HSE06 predicts that SrAlGaS4 (space group I222, no. 23) (remark: doubtful: two programs disagree under PBEsol) has a mean bond length at the Ga site for 4-fold coordination of 2.285 Å.

r2SCAN predicts that Sr3AlGaAs4 (space group Cm, no. 8) has a mean bond length at the Ga site for 4-fold coordination of 2.554 Å and a mean bond length at the Al site for 4-fold coordination of 2.533 Å.

r2SCAN gives Al2InGaN4 (space group Cm, no. 8) a mean bond length at the Ga site for 4-fold coordination of 1.942 Å and a mean bond length at the In site for 4-fold coordination of 2.113 Å.

r2SCAN predicts that Al3GaP2Sb2 (space group Pm, no. 6) has a mean bond length at the Ga site for 4-fold coordination of 2.497 Å and a mean bond length at the Al site for 4-fold coordination of 2.535 Å.

HSE06 gives In2Al3GaN6 (space group Pm, no. 6) a mean bond length at the Ga site for 4-fold coordination of 1.976 Å and a mean bond length at the Al site for 4-fold coordination of 1.908 Å.

HSE06 gives Rb4Al3InGa2 (space group Imm2, no. 44) a mean bond length at the Ga site for 4-fold coordination of 2.820 Å.

r2SCAN predicts that InAl2Ga2Sb5 (space group Imm2, no. 44) has a mean bond length at the Ga site for 4-fold coordination of 2.667 Å.

r2SCAN predicts that GaBAl3N5 (space group Cm, no. 8) has a mean bond length at the Ga site for 4-fold coordination of 1.931 Å and a mean bond length at the B site for 4-fold coordination of 1.680 Å.